According to r²SCAN+D3(BJ), a 2D sheet of Bi2 Sb4 Se6 Te3 (space group C2/m, monoclinic) (1 layer) has an IP of 5.61 eV.
At the HSE06@PBE level, the (110) face of zincblende InP (space group F-43m, cubic) (8.3 Å film) shows an IP of 5.62 eV. When it is measured, the ionisation energy is 5.77 eV (single crystal, (110) face, 1x1 surface).
According to DFT (PBE), a 2D sheet of Mo1 S1 Se1 (remark: doubtful) has an IP of 5.27 eV.
At the DFT-LDA level, the (001) face of cristobalite-type GeO<sub>2</sub> (space group P4<sub>1</sub>2<sub>1</sub>2, tetragonal) (5.5 Å film) shows an IP of 8.10 eV.